Calculated properties

| Compound | Space group | Case | Method | Remark | Highest phonon wavenumber at q = 0 (without LO–TO splitting) [cm-1] |
|---|---|---|---|---|---|
| Ge4SSeTe2 | R3m | -0.5% biaxial strain in the (0001) plane | r²SCAN | without LO-TO splitting | 242 |